At the r²SCAN+rVV10 level, In2Sr6ON [Fm-3m] shows a ΔEf of -1.09 eV/atom.